Simulation summary

Within DFT-r2SCAN, BiO4Y (space group No. 14) (remark: without LO-TO splitting) is found to have a top optical phonon of 670 cm-1.

Within DFT-r2SCAN, AgCd2GaO4 (space group I-42m) (remark: without LO-TO splitting) is found to have a top optical phonon of 645 cm-1.